Computed values

LDA on r2SCAN+rVV10 geometries predicts that an unsupported (001) nanosheet comprising 6 cationic layers of m-ZrO2 (P21/c) (2x1 cell, bare film, Mg-doped at 1 Zr sites with 1 O vacancy, cell area 54 Å², dopants in the 2nd cation layer) (remark: not checked against measurements) has a Mg solution energy with rocksalt MgO as source and monoclinic ZrO2 as sink of 0.982 eV per Mg and a vacuum-level step change ΔΔE_vac (doped minus undoped, dopant side minus opposite side) of -0.11 eV.